| crystal | symmetry | system | theory | remark | result |
|---|---|---|---|---|---|
| fergusonite LaNbO4 | - | Lu dopant on a Nb site, 1 out of 4 | DFT (PBEsol) | - | total magnetization of the cell 2 μ_B; maximum site-projected spin moment 0.391 μ_B |
| As3Ga3InP | P1 | - | optPBE-vdW | doubtful: it includes the strain energy of another functional's geometry | formation energy from the elements -0.29 eV atom⁻¹ |
| Al3BaPt2Sr | Cm | - | r2SCAN meta-GGA | - | theoretical density 7.111 g/cc; mean distance to the closest neighbouring atom 2.752 angstrom; b lattice parameter 4.203 angstrom; c-axis lattice parameter 7.706 angstrom; conventional unit-cell parameter β 122.3 °; mean interatomic distance between strontium and its 15 nearest neighbouring atoms 3.565 angstrom |
| Cl6Cs2FeNa double perovskite | Fm-3m | (110)-oriented surface, d_slab = 10.9 Å | r2SCAN meta-GGA | - | ionization potential (IP) 6.60 eV |
| FeSi2 | Cmce | Bi substituting for Si (site 1 of 2), 1 in 16 | BEEF-vdW | doubtful: the moment doesn't fit the electron count, so bands are partly filled on this k-mesh | total magnetization of the cell 0.859 μ_B; maximum site-projected spin moment 0.293 μ_B |
| FeMnNi3Pt | P4mm | (110)-oriented surface, d_slab = 7.4 Å | HSEsol | doubtful: it includes the strain energy of another functional's geometry | surface energy per unit area 1.95 J/m^2 |
| pyrite-type GeN2 | - | (001)-oriented surface, d_slab = 9.4 Å | HISS | - | EA 2.95 eV |
| Co2Ge4La3 | C2/m | Si dopant on a Ge site (3-fold site), 1 out of 12 | HSE06 hybrid DFT | - | near-Fermi-level density of states (DOS, window half-width ≈ 0.4 eV) 0.355 states/eV per atom |
| Ca2Pt4Zn3Sn | P-4m2 | Al substituting for Zn (5-fold site), 1 in 12 | r2SCAN meta-GGA | - | near-Fermi-level density of states (DOS, window half-width ≈ 0.4 eV) 0.336 states/eV per atom |
| D019 Ir3Mo | - | (0001)-oriented surface, d_slab = 8.7 Å | optB88-vdW | - | near-Fermi-level density of states (DOS, window half-width ≈ 0.2 eV) 0.827 states/eV per atom |
| AcClS | F-43m | - | r2SCANh | - | calculated widest DOS gap near the Fermi level EF 4.748 eV; calculated electronic gap between occupied and empty levels 4.748 eV |
| GeRhRuTa | - | (100)-oriented film, thickness t ≈ 8 Å | HSE06 hybrid DFT | - | near-Fermi-level density of states (DOS, window half-width ≈ 0.2 eV) 0.503 states/eV per atom |
| AgTe6Ti3 | R-3 | (10-10)-oriented surface, d_slab = 7.6 Å | HSE12s | - | near-Fermi-level density of states (DOS, window half-width ≈ 0.2 eV) 0.429 states/eV per atom |
| Mg5Pt20Zn14Sn | I4/m | - | HSE12 | doubtful | near-Fermi-level density of states (DOS, window half-width ≈ 0.4 eV) 0.186 states/eV per atom |
| Cl6In2NaSc | R3 | neutral Sc-on-In antisite (site 1 of 2), 30-atom cell, μi = μi(pure element) | r2SCAN meta-GGA | - | E_form -0.58 eV |
| AuPd3Zn4 | P4/mmm | - | vdW-DF2 | - | calculated energy band gap 0.00 eV |
| Pt4S5Te3 | Pm | neutral S interstitial, 24-atom cell, from the pure elements | HSE06 hybrid DFT | doubtful: it includes the strain energy of another functional's geometry | E_form 1.38 eV |
| AlSe2Y3 | Immm | (001)-oriented surface, d_slab = 6.3 Å | r2SCAN+rVV10 | - | work function 2.96 eV |
| Mg4GaSn3 | P4/mmm | neutral Sn interstitial, 32-atom cell | HISS | doubtful | near-Fermi-level density of states (DOS, window half-width ≈ 0.4 eV) 0.368 states/eV per atom |
| Zr2FeIn | P4/mmm | - | rMS-RPBEl | - | net magnetic moment μ 0.16 μB per atom |
| NiPdZn5 | P4/mmm | neutral native Zn interstitial, simulation box of 28 atoms | TASK | - | near-Fermi-level density of states (DOS, window half-width ≈ 0.4 eV) 0.300 states/eV per atom |
| Hf2Ir9Zr | P4/mmm | - | HSE06 hybrid DFT | - | bulk modulus B0 306 GPa |
| InGa5PAs5 | P2 | Be substituting for Ga (site 2 of 3), 1 in 10 | HSE06 hybrid DFT | - | calculated widest DOS gap near the Fermi level EF 1.467 eV; calculated electronic gap between occupied and empty levels 0.000 eV |
| O5PV | - | atomically thin sheet | MGGAC | - | ionization potential (IP) 8.36 eV |